Calculated properties

NbAu$_2$(11$\bar{2}$0) slab (space group P6/mmm), thickness t = 4.6 Å
functional: r2SCAN+SOC
surface energy γ: 1.50 J/m^2